Calculated properties

DFT-PBEsol run on monoclinic VMo3C2 (space group Pc, No. 7), +1% biaxial strain in the (001) plane finished: unit-cell parameter a = 4.697 Å, unit-cell parameter b = 6.006 Å, unit-cell parameter c = 5.090 Å, theoretical density = 8.392 g/cm³, ⟨dNN⟩ = 2.053 Å, shortest Mo nearest-neighbour distance = 2.072 Å
PBE+U run on monoclinic HfCrO4 (space group P2_1/c, No. 14) finished: unit-cell parameter a = 4.907 Å, unit-cell parameter b = 4.698 Å, unit-cell parameter c = 11.71 Å, β (conventional cell) = 91.10 degrees